Calculated properties

DFT (r2SCAN) gives Ca2InN [Cmcm, no. 63] a reflectance (450 nm) of 40 %, a reflectance (550 nm) of 42 %, a reflectance (633 nm) of 46 % and a reflectance (650 nm) of 47 %. DFT (r2SCAN) gives MgPd3B [C2] a reflectance (450 nm) of 49 %, a reflectance (550 nm) of 54 %, a reflectance (633 nm) of 59 % and a reflectance (650 nm) of 59 %. DFT (r2SCAN) predicts that PrRhGe [Pnma, no. 62] has a reflectance (450 nm) of 45 %, a reflectance (550 nm) of 49 %, a reflectance (633 nm) of 43 % and a reflectance (650 nm) of 44 %. r2SCAN+rVV10 gives La4BiNSe2 [Cmcm, no. 63] a reflectance (450 nm) of 32 %, a reflectance (550 nm) of 30 %, a reflectance (633 nm) of 27 % and a reflectance (650 nm) of 27 %. DFT (r2SCAN) gives PdGa2Al8 [C2/m, no. 12] a reflectance (450 nm) of 83 %, a reflectance (550 nm) of 82 %, a reflectance (633 nm) of 83 % and a reflectance (650 nm) of 83 %. DFT (r2SCAN) predicts that TaNbGe2As2 [P4mm, no. 99] has a reflectance (450 nm) of 50 %, a reflectance (550 nm) of 48 %, a reflectance (633 nm) of 47 % and a reflectance (650 nm) of 47 %. r2SCAN+rVV10 gives GeNbS3 [Pnma, no. 62] a reflectance (450 nm) of 22 %, a reflectance (550 nm) of 31 %, a reflectance (633 nm) of 31 % and a reflectance (650 nm) of 30 %. DFT (r2SCAN) predicts that Mn2Co2NiPtGa2 [P-4m2, no. 115] has a reflectance (450 nm) of 45 %, a reflectance (550 nm) of 50 %, a reflectance (633 nm) of 48 % and a reflectance (650 nm) of 46 %. DFT (r2SCAN) gives Ca2RhSn6 [Amm2, no. 38] a reflectance (450 nm) of 50 %, a reflectance (550 nm) of 55 %, a reflectance (633 nm) of 57 % and a reflectance (650 nm) of 58 %. DFT (r2SCAN) gives CaIrGaAl3 [Pmma, no. 51] a reflectance (450 nm) of 57 %, a reflectance (550 nm) of 55 %, a reflectance (633 nm) of 53 % and a reflectance (650 nm) of 51 %. DFT (r2SCAN) predicts that TiRuSi [Pnma] has a reflectance (450 nm) of 54 %, a reflectance (550 nm) of 54 %, a reflectance (633 nm) of 54 % and a reflectance (650 nm) of 54 %. DFT (r2SCAN) predicts that Y2Ag [Cmcm] has a reflectance (450 nm) of 52 %, a reflectance (550 nm) of 52 %, a reflectance (633 nm) of 51 % and a reflectance (650 nm) of 51 %. DFT (r2SCAN) gives Ba3Au4Zn2 [C2/m, no. 12] a reflectance (450 nm) of 48 %, a reflectance (550 nm) of 52 %, a reflectance (633 nm) of 55 % and a reflectance (650 nm) of 55 %. DFT (r2SCAN) gives Ta2Mo3 [R-3m, no. 166] a reflectance (450 nm) of 57 %, a reflectance (550 nm) of 56 %, a reflectance (633 nm) of 57 % and a reflectance (650 nm) of 57 %. DFT (r2SCAN) predicts that Pd4As [P-42_1c, no. 114] has a reflectance (450 nm) of 49 %, a reflectance (550 nm) of 57 %, a reflectance (633 nm) of 60 % and a reflectance (650 nm) of 61 %. DFT (r2SCAN) predicts that PdPtCuSn [F-43m, no. 216] has a reflectance (450 nm) of 34 %, a reflectance (550 nm) of 53 %, a reflectance (633 nm) of 60 % and a reflectance (650 nm) of 61 %. r2SCAN+rVV10 gives La2Au2Bi [P4/mbm, no. 127] a reflectance (450 nm) of 52 %, a reflectance (550 nm) of 51 %, a reflectance (633 nm) of 55 % and a reflectance (650 nm) of 56 %. DFT (r2SCAN) gives Pt4ZnAl3 [I4/mmm, no. 139] a reflectance (450 nm) of 45 %, a reflectance (550 nm) of 44 %, a reflectance (633 nm) of 49 % and a reflectance (650 nm) of 51 %. DFT (r2SCAN) predicts that Ba2Ag3InGa4 [P-4m2, no. 115] has a reflectance (450 nm) of 48 %, a reflectance (550 nm) of 58 %, a reflectance (633 nm) of 63 % and a reflectance (650 nm) of 63 %. DFT (r2SCAN) predicts that Ni4In [I4/m, no. 87] has a reflectance (450 nm) of 57 %, a reflectance (550 nm) of 62 %, a reflectance (633 nm) of 65 % and a reflectance (650 nm) of 65 %. DFT (r2SCAN) gives NdRh2B2C [I4/mmm] a reflectance (450 nm) of 52 %, a reflectance (550 nm) of 49 %, a reflectance (633 nm) of 48 % and a reflectance (650 nm) of 48 %. DFT (r2SCAN) predicts that Sc2Al3Si2 [C2/m, no. 12] has a reflectance (450 nm) of 57 %, a reflectance (550 nm) of 55 %, a reflectance (633 nm) of 57 % and a reflectance (650 nm) of 57 %. DFT (r2SCAN) predicts that Ir2ZnAl8 [C2/m] has a reflectance (450 nm) of 53 %, a reflectance (550 nm) of 56 %, a reflectance (633 nm) of 53 % and a reflectance (650 nm) of 53 %. r2SCAN+rVV10 predicts that SbP2 [C2/m, no. 12] has a reflectance (450 nm) of 41 %, a reflectance (550 nm) of 44 %, a reflectance (633 nm) of 45 % and a reflectance (650 nm) of 46 %.